bare anatase TiO2(101), O atom (bonded to C, and to Ti of the surface) of intact adsorbed acetic acid, coverage 0.86 per nm² by HSE06 ΔSCF on r²SCAN+rVV10 geometries → core-level O 1s binding energy (from the vacuum level of the adsorbate-free surface, calibrated to one measured line) 537.97 eV, core-level O 1s binding-energy shift (relative to the substrate's own line) 2.32 eV
Ta(CH$_3$)$_3$Cl$_2$ on Al-terminated Al$_3$Ta(110) with 17.2 H atoms per nm² preadsorbed, 1.4 nm² cell by rev-vdW-DF2 (remark: this method missed its lab check on clean surfaces; the surface itself rearranges; the layer rearranges into a higher form than its reference, and a lower one may exist; the search may have missed a lower arrangement of the layer; may include a further rebuilding of the surface) → adsorption energy (negative if bound) -0.69 eV, change in adsorption energy from the clean surface (positive if weaker) -0.12 eV
the gas-phase reaction Mo(MeCp)(CO)(NO) + Si(OH)(CH3)(OSiH3)2 → MoH(OSi(CH3)(OSiH3)2)(MeCp)(CO)(NO), second reactant: a molecular model of a silanol beside a methyl; surface modeled: a low-k organosilicate by ωB97X-D3(BJ) → activation entropy at 298 K and 1 bar (from separated reactants, singlet path) -220.9 J/(mol K), zero-point contribution to the activation enthalpy (from separated reactants, singlet path) -5.3 kJ/mol
low-density amorphous structure of InGaZnO$_4$ at 5.53 grams per cubic centimetre, O atom (neighbours Ga at 1.85 Å (which has 4 O), Ga at 1.87 Å (4 O), In at 2.21 Å (5 O); 2.94 Å from the defect) at an O vacancy (charge 0; the missing O was bonded to 2 In and 1 Ga; nearest metals Ga at 1.8 Å, In at 1.8 Å, In at 2.7 Å, Ga at 2.9 Å and Zn at 3.3 Å), 1 eV broadening, energy scale calibrated to ZnO's measured peak by r²SCAN with half a core hole (remark: such values missed their lab check; a learned potential made the glass) → onset of the O K-edge absorption (where the cross-section reaches 0.25 Mb) 532.21 eV, centroid of the O K-edge absorption (over 528 to 548 eV) 539.17 eV, peak energy of the O K-edge absorption (1st of 4 peaks) 534.9 eV, peak energy of the O K-edge absorption (2nd of 4 peaks) 538.9 eV, peak energy of the O K-edge absorption (3rd of 4 peaks) 542.0 eV, peak energy of the O K-edge absorption (4th of 4 peaks) 545.3 eV